3C-SiC, Ir-on-C substitution (IrC); DD-RSH-CAM; closest iridium–silicon distance, charge state +1: 2.19 angstrom; Ir off-site displacement, q = +1: 0.00 angstrom
zinc-blende Ge0.5Si0.5, Ir-on-Ge substitution (IrGe); r2SCAN; closest iridium–silicon distance, charge state +1: 2.34 angstrom; Ir off-site displacement, q = +1: 0.05 angstrom; closest iridium–silicon distance, charge state 0: 2.31 angstrom; Ir off-site displacement, q = 0: 0.08 angstrom; closest iridium–silicon distance, charge state -1: 2.28 angstrom; Ir off-site displacement, q = -1: 0.23 angstrom
ordered Ge0.25Si0.75 in P-4m2, Ir-on-Ge substitution (IrGe), atomically ordered alloy; HSE06; closest iridium–silicon distance, charge state 0: 2.31 angstrom; Ir off-site displacement, q = 0: 0.05 angstrom; closest iridium–silicon distance, charge state -1: 2.29 angstrom; Ir off-site displacement, q = -1: 0.06 angstrom